Calculated properties

Formula; Space group; Case; Method; Remark; Result
braggite Pt₃PdS₄; -; Cl_S defect, 1 out of 16; r2SCAN meta-GGA; -; "length of lattice vector a 6.460 Å; length of lattice vector c 6.632 Å; mean distance between the dopant and its 4 nearest neighbours 2.446 Å; per-atom volume change ΔV/V_0 0.808 %"
PdPtNi₂Ge₂ (palladium platinum nickel germanide); P4mm; Au_Pd defect, 1 out of 4; TM; doubtful: it includes the strain energy of another functional's geometry; substitutional energy 1.51 eV
Ir₂Mg₄GeSi; P-6m2; -; r2SCAN meta-GGA; -; "length of lattice vector a 4.218 Å; length of lattice vector c 8.796 Å"
ZrNbSb; I4/mmm; (001) surface, 14.9 Å film; r2SCAN meta-GGA; -; electronic density of states near the Fermi level (within about 0.2 eV) 0.614 states/eV per atom
Hf₂PSe₂; R-3m; isolated sheet, 1-layer-thick film; rVV10; doubtful; work function φ 5.21 eV
LaYMg4Cd2; P4/mmm; -; r2SCAN meta-GGA; -; "D_calc 4.750 g/cc; mean nearest-neighbour (NN) spacing 3.135 Å; length of lattice vector a 5.131 Å; length of lattice vector c 7.301 Å; average distance between Cd and its 8 nearest neighbours 3.149 Å; average distance between Mg and its 8 nearest neighbours 3.149 Å"
Cu₂ZrS₃ (copper zirconium sulfide); P2₁/m; isolated sheet, N = 3 layers; rVV10; -; ionization potential 5.48 eV
Sr-Sn compound Sr₅Sn₃; Fmmm; V_Sr⁰ defect (5-fold site), supercell of 32 atoms; r2SCAN+D3(BJ); doubtful: the moment doesn't fit the electron count, so bands are partly filled on this k-mesh; "M_tot per cell 2.25 μB; maximum spin magnetic moment on a single atom 0.165 μB"
Al₄InAs₃Sb₂; C2; -; DFT (PBEsol); -; bulk elastic modulus 61 GPa
La-Ru-Pt-Pd compound La₆RuPt₂Pd; R3; Hᵢ⁰ defect, 30-atom cell, chemical potentials of the pure elements; PET-OMat-S (machine-learned potential); -; defect formation energy -0.57 eV
Ta-Nb-W-Ru compound Ta₂NbWRu₂; Cmmm; Nb_Ru⁰ defect, 24-atom cell, chemical potentials of the pure elements; rMS-RPBEl; doubtful: it includes the strain energy of another functional's geometry; defect formation energy -0.01 eV
InSbSe; Pm; isolated sheet, N = 4 layers; GAM; doubtful; ionization potential 3.71 eV
Nb-Co-Ni-Ag compound NbCo₂Ni₂Ag; Imm2; -; DFT (PBEsol); -; "speed of sound (shear waves, polycrystal) 3.290 km s⁻¹; elastic-constant Debye temperature T_D 474.7 K"
Au-Ag compound AuAg₅; P4/mmm; (110)-oriented surface, slab thickness = 8.1 Å; DFT (PBEsol); doubtful; electronic density of states near the Fermi level (within about 0.2 eV) 0.305 states/eV per atom
Sn₄NbS₈Se₂; P-3m1; Pb_Sn defect (next to 3 S and 3 Se), 1 out of 16; r2SCAN+D3(BJ); -; "length of lattice vector a 3.647 Å; length of lattice vector c 29.92 Å; mean distance between the dopant and its 6 nearest neighbours 2.695 Å; per-atom volume change ΔV/V_0 0.380 %"
Ba₃As₂S₈; P-3m1; -; DFT (PBEsol); -; bulk elastic modulus 37 GPa
PuSi₂ (plutonium silicide); P6/mmm; V_Si⁰ defect, supercell of 36 atoms; HSE06 hybrid DFT; not the ground state; "electronic density of states near the Fermi level (within about 0.4 eV) 0.407 states/eV per atom; spin polarization near the Fermi level -17.59 %; maximum spin magnetic moment on a single atom 4.954 μB"
MoRu6Al5; Immm; -; DFT (PBEsol); -; calculated energy band gap 0.00 eV
double perovskite YBa₂SbO₆; -; La_Y defect, 1 out of 4; PET-OMat-S+D3(BJ) (machine-learned potential); -; substitutional energy 1.04 eV
CdCu₂SiS₄ (100) surface; I-42m; slab thickness = 10.8 Å; HSE06 hybrid DFT; -; "mean nearest-neighbour (NN) spacing 2.189 Å; film thickness measured between the outermost atomic centers 11.10 Å; closest atom–atom distance 2.069 Å"
Mg-La-Zn-Sn compound Mg₂LaZn₂Sn₂; R-3m; (11-20)-oriented surface, slab thickness = 4.7 Å; r2SCAN meta-GGA; -; work function φ 3.71 eV
TaWSe4; Pmma; sheet, 1 layer; HSE06 hybrid DFT; -; electronic density of states near the Fermi level (within about 0.2 eV) 0.350 states/eV per atom
Cd₃S₂Te (11-20) surface; P3m1; slab thickness = 4.3 Å; HISS+SOC; -; CBM depth below vacuum 3.28 eV
Mo₉NiSi₆ (molybdenum nickel silicide); C2; V_Si⁰ defect (next to 8 Mo and 2 Si), 32-atom cell, chemical potentials of the pure elements; r2SCAN+rVV10; -; defect formation energy 2.38 eV